Simulation summary

compound; symmetry; theory; calculated VBM–CBM gap [eV]
BaHfO6SrTi; Pmm2; revPBE; 2.63